[scalar-relativistic ωB97M-V] single gas-phase pair of neutral Cl and Pb atoms, lowest electronic state found, classical scattering by the repulsive part of the potential, by centre-of-mass energy (remark: not checked against measurements): transport cross section at 100 eV = 4.68 Å², transport cross section at 300 eV = 2.85 Å², transport cross section at 1000 eV = 1.53 Å², transport cross section at 3000 eV = 0.778 Å²
[r2SCAN+rVV10] initially bare Si(100), with buckled dimers (p(2×2)), after adsorbing 16.9 F per nm², removal of one surface atom as SiF3(g), 1.18 nm² cell (remark: not checked against measurements; a rebuilt layer, which a real surface needn't reach; an upper bound): removal energy at the easiest site found, with any ligands taken from the surface = 2.95 eV
[LC-ωPBE-D3(BJ)/SMD//B3LYP-D4 with no outer waters] aqueous-phase conversion of [La(H2O)9]³⁺ to [La(HO2)(H2O)7]²⁺ by uptake of HO2⁻ and loss of 2 H2O, ligand, in any protonation state: peroxide (remark: the same calculation in ωB97M-V/SMD missed its lab check; the method's mean absolute error on like measurements is 8.8 log units): decadic logarithm of the complexation constant at 25 °C = 10.7
[a collision-limit estimate on CCSD(T)//PBE0-D3(BJ)] gas-phase reaction ScCl2(NiPr2) → ScCl2 + NiPr2 (remark: not checked against measurements): upper bound on log10(k∞/s⁻¹) at 200 °C = -25.3, upper bound on log10(k∞/s⁻¹) at 300 °C = -17.4, upper bound on log10(k∞/s⁻¹) at 400 °C = -11.9
[harmonic transition-state theory on RPBE//rev-vdW-DF2] the reaction Ir(acac)(CO)2* + O* → Ir(CH3C(O)CC(CH3)O)(CO)2* + OH* on Ir(111) precovered with 5.0 O per nm², 1.61 nm² cell, acac: acetylacetonate (remark: may be too fast, as any rise to the separated fragments isn't counted): log10 of the forward rate constant in site⁻¹ s⁻¹ at 200 °C and unit coverages = -12.4, log10 of the forward rate constant in site⁻¹ s⁻¹ at 300 °C and unit coverages = -8.2, log10 of the forward rate constant in site⁻¹ s⁻¹ at 400 °C and unit coverages = -5.2
[HSE06-D3(BJ)//r2SCAN+rVV10] non-crystalline TiO2 with 4.1 surface OH groups per square nanometer, reaction O-H* + Ru(tmm)(CO)3 → O-Ru(CO)3(tmm·H)* (Ru(tmm)(CO)3 = tricarbonyl(trimethylenemethane)ruthenium) at a full inhibitor layer of butanethiol (bound by BuSH + OH* → C4H9S* + H2O; 2.7 per nm²), 1.46 nm² cell (remark: not checked against measurements; a surface atom is drawn up, over an unknown barrier; one patch of a glass that a learned potential made): energy change of reaction from isolated reactants to adsorbed products = -0.36 eV
[r2SCAN+rVV10] polar orthorhombic (Pca21) HfO2 with La on 6.25% of the cation sites and compensating vacancies on 1.56% of the O sites, (001) film at +2% biaxial strain, one quasi-random Hf30La2O63 cell: ECN of La = 6.5, average bond length of La = 2.405 Å, ECN of Hf = 6.5, average bond length of Hf = 2.139 Å, ECN of O = 3.3, average bond length of O = 2.145 Å
[a collision-limit estimate on PBE0-D3(BJ)] gas-phase reaction AlI3 → AlI2 + I (remark: not checked against measurements): upper bound on log10(k∞/s⁻¹) at 200 °C = -17.5, upper bound on log10(k∞/s⁻¹) at 300 °C = -11.4, upper bound on log10(k∞/s⁻¹) at 400 °C = -7.2
[r2SCAN+rVV10] clean MgO(100) surface, etch step *OH + *OH → *O + H2O(g) (H2O forming from OH and a neighbouring OH; once the site has reacted with 2 HF), 1.41 nm² cell (remark: the saddle covers only a later part of the step): O-H distance at the transition state (a bond that the reaction forms) = 1.39 Å, scissile O–H bond length in the transition structure = 1.07 Å, O-Mg distance at the transition state (a bond that the reaction breaks, shortest of 5) = 2.02 Å, O-Mg distance at the transition state (a bond that the reaction breaks, longest of 5) = 4.21 Å
[harmonic transition-state theory on r2SCAN+rVV10//rev-vdW-DF2] Al(CH3)2* → Al(CH3)* + CH3* on Al-terminated Al3Ti(110) (remark: the same calculation in rev-vdW-DF2 missed its lab check on barriers; no saddle, as the path falls straight to the products): log10(kf/s⁻¹) at 200 °C = 12.3, log10(kf/s⁻¹) at 300 °C = 12.3, log10(kf/s⁻¹) at 400 °C = 12.3, common logarithm of the rate constant of the back reaction in s⁻¹ per site, at 300 °C and unit coverages = 12.0
[r2SCAN] layered hexagonal (held flat) Al0.67Sc0.33N with Ga on 8.33% of the cation sites, clamped to the wurtzite phase's (0001) plane at -1% biaxial strain, one quasi-random Al28Sc16Ga4N48 cell (remark: not checked against measurements): relative energy (wurtzite film = 0) = 324.6 meV per formula unit
[PBE0-D3(BJ)/SMD//B3LYP-D4] H3PO4-aided Si-O hydrolysis step in aqueous etching of Hf silicate (cluster model Si(OH)3-OHf(OH)3), 3 further explicit waters, etchant at 1 mol/L, associative path (remark: this method missed its lab check; includes the metal's uptake of water; the metal may hold too few waters; forms with a further bridge, which can be much lower, were left out): ΔG of the reactant complex vs. separated reactants (25 °C) = -70.8 kJ/mol, G_rel of the Si–O bond-forming, H-transfer transition state TS1 (25 °C, zero at separated reactants) = 15.1 kJ/mol, Gibbs free energy of the first intermediate (adduct) relative to the separated reactants at 25 °C = 6.3 kJ/mol, Gibbs free energy of the second transition state (H transfer) relative to the separated reactants at 25 °C = 9.4 kJ/mol, G(INT2, adduct) − G(separated reactants) at 25 °C = 15.4 kJ/mol, relative free energy of the product complex (PC) at 25 °C, with the sum of the isolated reactants set to zero = -61.3 kJ/mol
[rev-vdW-DF2 with HSE06 band edges] 3C-SiC (F-43m), Au on Si's site, with the pure elements as reservoirs (remark: not checked against measurements): formation energy for EF in the middle of the band gap = 6.35 eV, favoured charge state with the Fermi energy at the middle of the band gap = 0.00 e
[ωB97X-D3(BJ)] the reactant complex of the gas-phase ligand exchange SiH3N(CH3)2 + Al(CH3)2Cl → SiH2ClN(CH3)2 + AlH(CH3)2, singlet: Al-H internuclear distance for the bond formed in going from reactants to products = 3.23 Å, bond order (Mayer) of the Al–H bond formed on going from reactants to products = 0.00
[PBEsol on HSE06 geometries] AlN, V_Al-H_i associate, charge -1, spin 1/2, about Cs symmetry, nucleus: Al with 4 N at 1.89 to 1.91 Å, 2.8 Å from the atom with the most spin: ²⁷Al CQ = 2.53 MHz, site spin magnetisation (Voronoi-cell integration) = 0.000 electrons
[transition-state theory on r2SCAN+rVV10] amorphous SiO2 network, reaction Si-O + HCl → Si-Cl + H-O of one molecule with one Si-O bond, at one 1.62 Å bond picked as typical, with the attacked Si bonded to 4 O, and the leaving O to 2 Si at an angle of 140° to the bond (remark: not checked against measurements; a learned potential made the glass; the attacked bond doesn't fully break; no tunnelling or back reaction): lg A at 900 °C (prefactor A in s⁻¹, incl. ZPVE contribution) = 10.6
[r2SCAN] bixbyite In2O3, S_O, net spin 0 μB at charge +6 and 1 μB at charge +5 (remark: it has rearranged away from the named sites; the same atoms are lower as another defect; one charge is never the lowest (negative U); an unsure charge correction; one vibration describes it poorly; from an extrapolated curve; such values missed their lab check): Huang–Rhys factor in charge state +6, starting from the geometry of charge state +5 = 41, Huang–Rhys factor in charge state +5, starting from the geometry of charge state +6 = 67
[r2SCAN] amorphous In-Ga-Zn-O (In:Ga:Zn = 1:1:2), O atom (bonded to 1 In and 3 Zn; 3.24 Å from the defect) at interstitial H (charge +1; as a hydroxyl; nearest metals Zn at 2.2 Å, Zn at 2.5 Å, Zn at 2.5 Å, In at 2.7 Å and Zn at 3.1 Å) (remark: such values missed their lab check; a learned potential made the glass): ¹⁷O C_Q = 0.93 MHz, ηQ = 0.87
[HSEsol] InGaZnO4 (No. 10), F_O-F_i associate, with its cations ordered, in its lowest form at each charge (remark: not checked against measurements): relaxation volume for q = +1, EF at the VBM = 12.0 Å^3, relaxation volume at charge +1, Fermi level at the bottom of the conduction band = 15.6 Å^3
[PBEsol ΔSCF on r2SCAN+rVV10 geometries] hydroxylated monoclinic ZrO2(-111), with 4.5 bridging OH per nm², Zr atom (in C9H24N3Zr; bonded to 3 N, and to 2 O of the surface) of the adsorbed product of the step O-H* + Zr(NEtMe)4 → O-Zr(NEtMe)3* + HNEtMe, coverage 0.75 per nm² (remark: not checked against measurements; the product may have lower forms; less sure for a transition metal in a compound): core-level Zr 3d5/2 binding-energy shift (relative to Zr bonded to 4 N in gaseous Zr(NEtMe)4) = 0.13 eV
[ωB97M-V//ωB97X-D3(BJ)] gaseous In(OH), name: hydroxoindium: cation relaxation energy (E_relaxed − E_neutral geometry) = -0.06 eV
[RPBE-D3//r2SCAN+rVV10] SiMe2Cl2 adsorbed on bare α-Al2O3(0001), coverage 0.73 per nm², reacted: split into SiC2H6Cl (on O) and Cl (on Al), 1 Si-Cl bond opened (remark: not checked against measurements; other products may be lower): E_ads for reactive adsorption from the gas phase (negative if exothermic) = -1.93 eV
[a mean-field microkinetic model on rev-vdW-DF2 (worse than guessing on published processes)] Mo(CO)6/CH3OH thermal ALD process for Mo on Mo(110), doses: 10 Pa for 2 s then 100 Pa for 10 s, with 5 s purges (remark: this model missed its lab check; the model has no sink for the precursor's carbon, so any that stays limits growth; saturation is unsure, as dense layers rebuild the surface; unlimited, CVD-like growth from an endless supply of gas, with solid C favoured; the precursor alone deposits more if its residues can form a compound): net Mo deposition per ALD cycle at 300 °C = 4400 atoms/nm²
[rev-vdW-DF2] the reaction iPr-dad* → 2 CH3CH(CH3)NCH* on Ni/Si-terminated NiSi(111), iPr-dad: 1,4-diisopropyl-1,4-diazabutadiene (remark: this method missed its lab check; the surface itself rearranges; the barrier may be too low, as DFT didn't follow the whole path): reaction barrier measured from the adsorbed reactant = 0.69 eV